DFT results

| compound | symmetry | case | theory | remark | result |
|---|---|---|---|---|---|
| HfSnS4 | P3m1 | - | r2SCAN+D3(BJ) | - | average electron effective mass 0.57 m_0 |
| ordered InTe0.25Se0.25S0.5 | - | ultrathin sheet, +2% in-plane uniaxial strain perpendicular to the shortest lattice vector | r²SCAN | doubtful | CBM depth below vacuum 4.43 eV |